DFT results

Compound, Symmetry, Case, Method, Remark, Result
MgBeSe2, P3m1, "(11-20) face, 7.8-Å-thick slab", PBEsol+D3(BJ), -, IP 6.04 eV
PtPd2Ge4, R-3m, "Ni substituting for Pt, 1 in 4", DFT-HSE06, doubtful: it includes the strain energy of another functional's geometry, ΔE_sub 0.85 eV
Sc4SiTe3, I4/mmm, -, MACE-MPA-0 (machine-learned potential), -, second-order elastic constant C44 28.11 GPa; νH 0.241; longitudinal sound velocity vl (polycrystalline) 4.786 km s⁻¹; shear sound speed (polycrystalline) 2.794 km s⁻¹; Debye temperature from elastic constants 317.8 K
RbAuS2, P4/mbm, "(100) face, 15.3-Å-thick slab", PET-OMat-S (machine-learned potential), -, surface energy σ 0.15 J m⁻²
Ti4SnPN2, P-6m2, "(11-20) surface, 6.2 Å film", rev-vdW-DF2, doubtful: it includes the strain energy of another functional's geometry, surface energy σ 1.95 J m⁻²
zinc orthovanadate, Cmce, "iridium incorporated on the zinc sublattice (Ir_Zn) (site 2 of 2), sublattice concentration 1/6", mBEEF, -, net spin magnetic moment per cell 1 μB; largest on-site spin moment 0.468 μB
MnCo4Al5, P4/mmm, -, DFT-PBEsol, -, formation enthalpy -0.54 eV per atom
Ti5Sb, Cmmm, -, DFT-r2SCAN, -, DOS within ~0.2 eV of EF 1.073 states/eV per atom